Task: estimate the PBEsol result for beta-calcium nitride (remark: doubtful).
Answer: ⟨ε_∞⟩ 6.875 and zero-frequency electronic refractive index (directional average) 2.622

Q: What does PBEsol give for MnCu5 (Cmmm)?
A: The longitudinal wave velocity of the polycrystalline aggregate is 5.173 km/s, the v_t (polycrystal) is 2.611 km/s and the elastic-constant Debye temperature T_D is 384.1 K.

Q: What does r²SCAN+SOC give for HfNb2WP4 (Pmm2)?
A: The theoretical energy gap is 0.00 eV.

Task: estimate the optB86b-vdW result for trigonal SrGaAs (P3m1).
Answer: mean atomic volume 25.9 Å3/atom